AuPdO2 (space group #12) by r²SCAN → crystallographic density D_x 10.04 g/cm³, formation energy ΔE_cp relative to the most competing phases 41 meV per atom, cohesive energy 3.64 eV per atom, D(E_F) 0.10 per eV per atom
ZnNaSb (space group #129) by r²SCAN → bulk modulus B_0 34 GPa
Pd5Sr4As3 (space group #187) by r²SCAN → shear modulus of elasticity 30 GPa, elastic modulus (E) 79 GPa
Sc6Mg2N (space group Fm-3m) by r2SCAN, from the optical spectrum → ω_p,intra 1.81 eV
Cr2Cu5O10 (space group #2) by Boltzmann equation in r2SCAN+U → r2SCAN+U coherence fraction κ_C/(κ_P + κ_C) at room temperature 14.32 %, mean phonon Γ/ω (r2SCAN+U, 300 K) 3.9 %
Na5AgI4 (space group I4/mmm) by r2SCAN+rVV10 → total magnetic moment per atom 0.0 Bohr magnetons per atom
MoSn2O6 (space group #136) by HSEsol → static ε_r 14
Rh2In5 (space group C2/m), (11-3) surface by r2SCAN+rVV10 → specific surface energy 1.1 J/m2
SnLuSbO6 (space group #149), temperature: 300 by HSE06 → κ_ph at room temperature along the most thermally conductive direction, from the BTE at the HSE06 level 14.35 W/m-K, κ_L,avg (300 K, isotopically pure, BTE, HSE06) 13.60 W/m-K, fractional four-phonon scattering rate Γ_4/Γ_tot of heat-carrying phonons at room temperature from the HSE06 Boltzmann transport equation (BTE) 3.9 %, Λ at κ_cum/κ_L = 0.5 (HSE06 phonon BTE, 300 K) 70.3 nm, lattice thermal conductivity along the a axis at room temperature from the Boltzmann transport equation with HSE06 14.35 W/m-K, HSE06-BTE κ_l ∥ b at room temperature 14.35 W/m-K
Bi3Sr7O2 (space group #139), (110)-oriented surface by r2SCAN+rVV10 → E_vac − E_F 2.5 eV
InNi2Y2 (space group #127) by r²SCAN → total magnetic moment per atom 0.0 Bohr magnetons per atom
BiLi3S3 (space group #148) by HSE06 → lattice thermal conductivity along the a axis at room temperature from the Boltzmann transport equation with HSE06 1.76 W/m-K, HSE06-BTE κ_l ∥ b at room temperature 1.76 W/m-K, BTE-predicted c-direction phonon thermal conductivity κ_ph at room temperature in HSE06 1.62 W/m-K, Λ at κ_cum/κ_L = 0.5 (HSE06 phonon BTE, 300 K) 33.1 nm, κ_L,avg (300 K, isotopically pure, BTE, HSE06) 1.72 W/m-K, fractional four-phonon scattering rate Γ_4/Γ_tot of heat-carrying phonons at room temperature from the HSE06 Boltzmann transport equation (BTE) 10.0 %